First-principles data

Bi₂SnSb₂Se₄ (P3̄m1) by optB86b-vdW → formation energy -0.31 eV atom⁻¹